Computed values

compound, space group, theory, reflection dip wavelength λ_dip [nm], reflectance at the dip [%]
C15 Ir2Nd, -, r2SCAN, 480, 56
Ca4Pt2Ag, R-3m, r2SCAN, 420, 31
AuLaSe, No. 129, r²SCAN+rVV10, 570, 27
InPdBaSi2, No. 107, r2SCAN, 410, 45
GaIn5Mg6, No. 12, r2SCAN, 610, 63
Bi2MnEu, No. 139, r²SCAN+rVV10, 560, 39
HfZnAl, P63/mmc, r2SCAN, 460, 44
YScRh, Pnma, r2SCAN, 520, 45
AuY2O2, No. 139, r2SCAN, 540, 9
Zn2Pd2Ba, No. 139, r2SCAN, 740, 53
Rh3YSi7, No. 167, r2SCAN, 630, 47
MoPt, Pmma, r2SCAN, 550, 57
YAu2Zn2Ga2, R-3m, r2SCAN, 500, 47
MgCuIn, Pnma, r2SCAN, 500, 46
Al4Zn5Ag, No. 12, r2SCAN, 470, 77
ScNiZnAl, F-43m, r2SCAN, 450, 39
AgTe, No. 12, r²SCAN+rVV10, 680, 30
LaI2, I4/mmm, r²SCAN+rVV10, 580, 12
ReHoBa2O6, No. 225, r2SCAN, 690, 2
Au2AgMgSr, No. 119, r2SCAN, 610, 63
Ga3LaGe, No. 63, r2SCAN, 420, 61
Al5Cu6Mg2, No. 200, r2SCAN, 650, 59
SnAl5CaBa4, No. 187, r2SCAN, 440, 49
Sn2Ni2Th, No. 129, r2SCAN, 390, 40
AlZnHf4C2, No. 187, r2SCAN, 490, 37
Ag2CuLa3, No. 123, r2SCAN, 570, 48
BiSn6Ir5, No. 107, r2SCAN, 510, 46
GaAg5Ba6, No. 71, r2SCAN, 620, 28
Sn4In3AuBa2, No. 115, r2SCAN, 520, 56
In2Sc6O, No. 225, r2SCAN, 460, 40
Rh3HfB, No. 221, r2SCAN, 600, 42
Y3Ni2Si4, C2/m, r2SCAN, 490, 33